Simulation summary

Formula; Case; Functional; Remark; Result
adsorbate-free Ru(0001); "C atom (bonded to 3 H and Si; one of 3 alike) of intact adsorbed SiMe3(OEt), coverage = 0.99/nm2"; r2SCAN ΔSCF on r2SCAN+rVV10 geometries; "not checked against measurements; at best metastable, as a reacted form is lower"; initial-state part of the C 1s shift (relative to C bonded to 3 H and Si in gaseous SiMe3(OEt), after adding the adsorbate-free surface's work function) 1.69 eV
bare Ge(100), with buckled dimers (p(2×2)); C atom (bonded to 2 C and O) of intact adsorbed acetylacetone (enol), coverage 0.78 per nm²; r2SCAN ΔSCF on r2SCAN+rVV10 geometries; not checked against measurements; initial-state part of the C 1s shift (relative to C bonded to O and 2 C in gaseous Hacac, 1.25, 1.43 and 1.50 Å from its heavy neighbours) -0.25 eV